DFT results

formula  symmetry  system  method  remark  result
baddeleyite (zirconia)  -  N–N complex (N_O–N_O), charge -1, spin 1/2, on the O site with 4 Zr at a mean 2.21 Å and the O site with 4 Zr at a mean 2.21 Å, about Ci symmetry, nucleus: O with 4 Zr at 2.15 to 2.30 Å, 2.79 Å from the atom with the most spin, mean of 2 alike  r2SCAN on HSE06 geometries  this charge is never the stable one  net spin on the atom (in its Voronoi cell) 0.015 electrons
Al₃Ir intermetallic  No. 194  unsupported nanowire of diameter 0.92 nm with its axis along [101̄0], made, Al₂₄Ir₈ per period, 32 atoms in total  PBEsol + non-self-consistent spin-orbit coupling on rescaled r2SCAN geometries  partly reconstructed from the ideal cut  density of states at the Fermi level 0.415 states/(eV atom)
rhombohedral molybdenum disulfide  -  Pb-on-Mo substitution (Pb_Mo)  r2SCAN+rVV10 with HSE06 band edges  -  zero phonon line (hole capture at charge -2) 0.89 eV; relaxation energy (hole capture at charge -2) 0.03 eV; emission width at 300 K (hole capture at charge -2) 0.10 eV
formation of cyclo[CH₂CHCHCHCHCH]* and H* from 1,3-cyclohexadiene adsorbed on Ir(100)  -  chd: 1,3-cyclohexadiene  r2SCAN+rVV10//rev-vdW-DF2  the same calculation in rev-vdW-DF2 missed its lab check  activation barrier from the adsorbed reactant 0.04 eV; energy of the transition state relative to the gas-phase reactant -3.36 eV
gallium zinc oxide (amorphous, 2 Ga per 1 Zn)  -  O atom (bonded to 3 Ga; 2.65 Å from the defect) at an O vacancy holding one H (charge +1; as H on metal; the missing O was bonded to 2 Ga and 1 Zn; nearest metals Zn at 1.9 Å, Ga at 2.0 Å, Ga at 2.5 Å, Ga at 3.1 Å and Ga at 3.2 Å)  HSE06 on r2SCAN geometries  such values missed their lab check; a learned potential made the glass  quadrupole coupling C_Q of ¹⁷O 6.96 MHz
Si vacancy with added 2 H near the interface of SiO2 on the polar faces of 4H-SiC  -  0.7 Å deep in 4H-SiC, interface 1, Si-face (0001) 4H-SiC/SiO₂  TASK  one site in one model; the same calculation in HSE06 missed its lab check  transition level above valence band of 4H-SiC (-1/-2) 1.51 eV
wurtzite AlN  P63mc  C on N's site next to Mg on Al's site, in its lowest form at each charge  hybrid DFT (HSE06)  not checked against measurements  lowest principal value of the elastic dipole (positive if it expands the crystal) (charge -1, Fermi level at the valence band top) 0.7 eV; middle principal value of the elastic dipole (positive if it expands the crystal) (charge -1, Fermi level at the valence band top) 18.1 eV; highest principal value of the elastic dipole (positive if it expands the crystal) (charge -1, Fermi level at the valence band top) 18.1 eV
bare Co(0001) substrate  -  ordered monolayer of the carboxylic acid C7HF5O2 (R-COOH → RCOO* + ½ H2, R = pentafluorophenyl), 2-molecule cell, 3.17 molecules/nm²  rev-vdW-DF2  this kind of calculation missed its lab check; such tilts were far too large  mean tilt of the tails from the surface normal 5 degrees
adsorbate-free Rh(111)  -  band of the C-H stretch of CH3 bonded to N (the lower in wavenumber of 2 such; 2 modes per cell) at the reacting site before the step NMe2* + H* → HNMe2 (earlier: HNMe2 dissociates at a bond to H), in-plane cell area of 1.0 nm²  r2SCAN+rVV10  such values missed their lab check in r2SCAN+rVV10  harmonic wavenumber of the band's lowest mode 2829 cm-1; harmonic wavenumber of the band's highest mode 2841 cm-1
a regular Si-O bond near the interface of HfO2/nitrided SiO2 on Si(001)  -  1.4 Å into the amorphous SiO2 from interface 2, the first interface of SiO2 with HfO2, total charge 0, reaction: Si-O + H2O → Si-OH + H-O  hybrid DFT (HSE06)  one path at one site in one model; the reactants have a lower arrangement; not checked against measurements  energy of the initial state relative to the neutral site alone and H2O in the gas -0.03 eV
amorphous InGaZnO_x (In/Ga/Zn molar ratio 2/3/1)  -  O atom (neighbours Ga at 1.84 Å (which has 4 O), In at 2.20 Å (6 O), In at 2.21 Å (5 O)), sample 6, generated by quenching, no defect introduced, smeared by 1 eV, energy axis anchored to the peak position measured for ZnO  r2SCAN with a full core hole  not checked against measurements; a learned potential made the glass  peak cross-section of the O K-edge absorption (1st of 4 peaks) 1.26 Mb; peak cross-section of the O K-edge absorption (2nd of 4 peaks) 0.88 Mb; peak cross-section of the O K-edge absorption (3rd of 4 peaks) 0.52 Mb; peak cross-section of the O K-edge absorption (4th of 4 peaks) 0.38 Mb
non-crystalline Al₂SiO₅  -  reaction Al-O + HBr → Al-Br + H-O of one molecule with one Al-O bond, for the bond with the lowest-energy transition state found  r2SCAN on r2SCAN+rVV10 geometries  barely checked against measurements; a learned potential made the glass; probably about 0.2 eV too low, to judge by coupled cluster on molecules; the search is unsure in glasses with a metal; the molecule may have easier ways to react  activation barrier (from the molecule's lowest state beside the bond) 0.41 eV
interstitial O near the interface of amorphous Al2O3 on monolayer MoS2  -  5.5 Å into the amorphous Al2O3 from interface 1, bonded to 2 Al + 1 O at charge +1, bonded to 3 Al at charge -2, Fermi level at the VBM of monolayer MoS2, against O2 molecules  HISS  one site in one model; not converged with the cell's size; its depth differs with its charge; not checked against measurements  formation energy (charge -2) 2.76 eV
Ge(111) surface with each topmost Ge atom bonded to one H atom  -  etch step (*Ge)3GeCl + HCl(g) → (*Ge)2GeCl2 + *GeH (HCl breaking the Ge-Ge back bond), simulation cell of 1.25 nm²  transition-state theory on HSE06-D3(BJ)//r2SCAN+rVV10  r2SCAN+rVV10 missed its lab check on barriers  log10 of the rate of crossing the barrier in s⁻¹ (from the gas at 1 Torr, per free site, 25 °C) -29.0; log10 of the rate of crossing the barrier in s⁻¹ (from the gas at 1 Torr, per free site, 250 °C) -15.3; log10 of the rate of crossing the barrier in s⁻¹ (from the gas at 1 Torr, per free site, 600 °C) -7.9; log10 of the rate constant of crossing the barrier in s⁻¹ (from the adsorbed state, 25 °C) -23.8; log10 of the rate constant of crossing the barrier in s⁻¹ (from the adsorbed state, 250 °C) -8.5; log10 of the rate constant of crossing the barrier in s⁻¹ (from the adsorbed state, 600 °C) -0.3
amorphous In-Ga oxide (In:Ga = 3:1)  -  O atom (neighbours In at 2.17 Å (which has 5 O), In at 2.27 Å (5 O), In at 2.28 Å (6 O), In at 2.39 Å (5 O); 2.44 Å from the defect) at interstitial H (charge -1; as H on metal; nearest metals In at 1.8 Å, In at 2.1 Å, In at 2.8 Å, In at 2.9 Å and In at 3.5 Å)  HSE06 ΔSCF on r2SCAN geometries  not checked against measurements; a learned potential made the glass; usually not the lowest form at this charge; without the cell's charged background, about 0.2 eV higher per unit of positive charge  core-level O 1s binding-energy shift (relative to its element's mean in the defect-free film) -0.34 eV
the reaction Ru(CO)4* → Ru(CO)3* + CO* on Ru(0001) precovered with 7.9 CO per nm²  -  1.02 nm² cell  RPBE//rev-vdW-DF2  only an estimate, as no saddle converged  energy of the transition state relative to the gas-phase reactant -0.04 eV